formula & symmetry & case & functional & remark & result \\
\hline
carbon & Fd-3m, cubic & nearest-neighbor Si$_{C}$–N$_{C}$ pair, charge state -1 & r2SCAN & such values missed their lab check & C 1s ΔBE (initial state, defective minus perfect crystal, 2-atom average at 1.8 Å from the defect center) -0.14 eV; initial-state ΔBE(C 1s) vs. defect-free crystal (single atom at r = 2.0 Å from defect center) -2.26 eV; initial-state ΔBE(C 1s) vs. defect-free crystal (single atom at r = 2.1 Å from defect center) -3.56 eV; C 1s ΔBE (initial state, defective minus perfect crystal, 2-atom average at 2.3 Å from the defect center) -2.01 eV; C 1s ΔBE (initial state, defective minus perfect crystal, 2-atom average at 2.5 Å from the defect center) -0.88 eV; initial-state ΔBE(C 1s) vs. defect-free crystal (single atom at r = 2.6 Å from defect center) -0.49 eV \\
4H-silicon carbide & P6$_{3}$mc, hexagonal & nearest-neighbor H$_{i}$–P$_{Si}$ pair, 4H phase, q = 0, Si lattice site with 4 Si–C distances of 1.89–1.90 Å & r2SCAN & such values missed their lab check & initial-state ΔBE(C 1s) vs. defect-free crystal (single atom at r = 1.8 Å from defect center) 0.63 eV; C 1s ΔBE (initial state, defective minus perfect crystal, 2-atom average at 1.9 Å from the defect center) 0.42 eV; Si 2p ΔBE (initial state, defective minus perfect crystal, 2-atom average at 2.3 Å from the defect center) 0.01 eV; Si 2p ΔBE (initial state, defective minus perfect crystal, 2-atom average at 2.7 Å from the defect center) 0.11 eV; initial-state C 1s core-level shift (CLS, binding-energy scale) from the perfect lattice for one atom in the shell 2.8 Å from the defect center, ranked 3rd of the shell's 3 site classes by decreasing value -0.15 eV; initial-state C 1s core-level binding-energy shift relative to the perfect crystal, averaged over 2 atoms 2.8 Å from the defect center (2nd highest value among 3 site types at that distance) 0.00 eV \\